WN (space group Pm-3m), interstitial Ar, most stable site, Ar takes a site of N and pushes that atom out, Ar next to 4 W and 9 N, host N displaced off the lattice sites
functional: r²SCAN
Bader charge on Ar: -0.20 e
argon atomic volume V from Bader partitioning: 13.7 Å^3

amorphous Sc2O3, one Ar atom, at one cell's bottleneck, in a ring of 4 Sc and 4 O atoms, centred 1.71 Å from the nearest atom of the undisturbed glass, closest contact Ar to O 2.35 Å, at the transition state
functional: r2SCAN+rVV10
remark: a learned potential made the glass; bonds of the glass change; a lower path may be missing
Ar Bader charge: -0.06 e
maximum displacement d_max of any glass atom: 0.88 Å
glass deformation energy E_def: 2.28 eV

Ti₅Si₃ (pentatitanium trisilicide) (space group P6₃/mcm), Arᵢ diffusion, at the highest saddle for 3D diffusion, Ar coordinated by 5 Ti and 2 Si, host Ti/Si displaced off lattice sites
functional: r²SCAN
Bader charge on Ar: -0.41 e
argon atomic volume V from Bader partitioning: 14.6 Å^3

ZrSi2 (space group Cmcm), Ar trapped at a vacancy of Zr, Ar next to 10 Si
functional: r²SCAN
Bader charge on Ar: -0.24 e
argon atomic volume V from Bader partitioning: 15.7 Å^3

amorphous HfAl2O5, one Ar atom, at one cell's lowest site, centred 2.27 Å from the nearest atom of the undisturbed glass, closest contact Ar to O 2.67 Å, at rest
functional: r2SCAN+rVV10
remark: a learned potential made the glass
Ar Bader charge: -0.04 e
maximum displacement d_max of any glass atom: 0.42 Å
glass deformation energy E_def: 0.42 eV

Si-rich hydrogenated amorphous silicon nitride (a-SiN:H, 13 at.% H, Si₅₂N₅₆H₁₆ supercell), one Ar atom, at one cell's bottleneck, in a ring of 6 Si and 4 N atoms, centred 1.06 Å from the nearest atom of the undisturbed glass, closest contact Ar to H 2.13 Å, at the transition state
functional: r2SCAN+rVV10
remark: the glass is a bond-switching model
Ar Bader charge: -0.10 e
maximum displacement d_max of any glass atom: 1.08 Å
glass deformation energy E_def: 1.82 eV

an extra Ar atom in amorphous Ta36Si14N50, in one cell, at the highest saddle of the easiest endless path, with nearby atoms N 2.44, N 2.45, Ta 2.48, Ta 2.55, Si 2.59, N 2.63, Si 2.67, N 2.74, N 2.76, Ta 2.95, Ta 3.01 Å away
functional: r²SCAN
remark: a learned potential made the glass
Ar Bader charge: -0.17 e
rough estimate of the partial volume of argon: 15.6 Å^3
maximum host-atom displacement (Si atom): 0.95 Å